| Compound | Space group | System | Method | Remark | Result |
|---|---|---|---|---|---|
| Na2 O3 U1 (010) | C2/m | thickness t = 5.1 Å | HSE06 | - | electron affinity 1.85 eV |
| ordered Mg0.2Cd0.2Zn0.6Te (010) | Cm | thickness t = 6.6 Å | PBEsol | - | electron affinity 3.70 eV |
| Ba1 O9 Sr2 Ti3 | P-3m1 | neutral titanium vacancy (site 1 of 2), 30-atom supercell, referenced to the pure elements | MACE-MPA-0+D3(BJ) (machine-learned potential) | - | formation energy 13.97 eV |
| Ba1 Cu1 Zn2 | R-3m | neutral interstitial zinc, 32-atom supercell, referenced to the pure elements | HSE06 | doubtful: it includes the strain energy of another functional's geometry | formation energy 0.28 eV |
| Ir3 Sc4 (0001) | R-3m | thickness t = 14.6 Å | PET-OMat-S (machine-learned potential) | - | surface energy 0.97 J/m² |
| Ni2CuAl4 | R3m | - | r²SCAN | - | lattice constant a 2.747 Å; lattice constant c 42.52 Å; density 5.177 g/cm³; mean distance to the nearest neighbour 2.464 Å; shortest distance between two atoms 2.418 Å |
| Ag1 Cu1 Se2 Si1 Te2 Zn1 | C2 | - | LDA | - | theoretical band gap 0.00 eV |
| In2 Sc3 Se6 (010) | C2/m | thickness t = 17.3 Å | PBEsol | - | work function 4.99 eV |